compound	symmetry	functional	remark	formation energy from the elements [eV/atom]	experiment
Ta2AlC	R3m	GGA-PBEsol	-	-0.6	-
Na₂Fr₂TeSe	Imma, orthorhombic	r²SCAN	-	-1.2	-
Zn₃MgCsSb₃	Pmm2, orthorhombic	GGA-PBEsol	-	-0.2	-
Cu₄Pd	I4/m, tetragonal	RPA@r2SCAN	-	-0.1	-
ScLaSe₂	R3̄m, rhombohedral	AM05	doubtful: it includes the strain energy of another functional's geometry	-1.8	-
In₂Au	R3̄m, rhombohedral	HSE06	-	-0.1	In2Au (Fm-3m): formation enthalpy = -18 kcal/mol (298.15 K)
Ga7Al	P-6m2	WC	doubtful: it includes the strain energy of another functional's geometry	0.0	-
Y₂BaO₂	I4/mmm, tetragonal	GGA-PBEsol	-	-2.3	-
In₆ScY	P4/mmm, tetragonal	LDA	-	-0.4	-
Pb2CdSe2Te	P3m1	r²SCAN	-	-0.6	-
Ti4C3	R3m	HSE06	doubtful: it includes the strain energy of another functional's geometry	-0.9	-
B4P2BiSb	P-4m2	GGA-PBEsol	-	0.2	-
Pt₃Se₄TeS	Cm, monoclinic	optB88-vdW	-	-0.4	-
Mo₂HfSe₅Te	Cm, monoclinic	rVV10	-	-0.6	-
Zn₄CaSe₅	I4̄m2, tetragonal	LDA	-	-0.8	-
VZr₃O	Pm3̄m, cubic	RPA@r2SCAN	-	-1.0	-
CuYP₂	I4̄m2, tetragonal	SOGGA11	-	-0.9	-
TiZr2	I4/mmm	GGA-PBEsol	doubtful: it relaxed to a cell whose proportions differ from the given one's by over 8%	0.1	-
La₂SSeH₂	P3̄m1, trigonal	r²SCAN	-	-1.8	-
Cs2AgCl7	I4/mmm	LDA	doubtful: it includes the strain energy of another functional's geometry	-1.2	-
Ti2Mo2Cu	I4/mmm	rSCAN	doubtful: it includes the strain energy of another functional's geometry	-0.1	-
Ag₂PdLiZr₈	I4/mmm, tetragonal	GAM	-	-0.1	-
Cs₂HOCl	P2₁/m, monoclinic	LDA	doubtful: it includes the strain energy of another functional's geometry	-1.8	-
Al₂AgZr	P4/mmm, tetragonal	GGA-PBEsol	-	-0.4	-